Calculated properties

formula & system & functional & remark & Bader charge of the attacked Si [e] & Bader charge of the molecule's N [e] \\
\hline
a-Si:H (10% H, H$_{12}$Si$_{108}$ cell) & reaction Si-H + NH3 → Si-NH2 + H2 of one molecule with one Si-H bond, at one 1.5 Å bond picked for a low transition state, with the attacked Si bonded to H at 1.50, Si at 2.35, Si at 2.36 and Si at 2.38 Å, and the leaving H to 1 Si, in the product & r2SCAN+rVV10 & a learned potential made the glass & 1.04 & -1.62 \\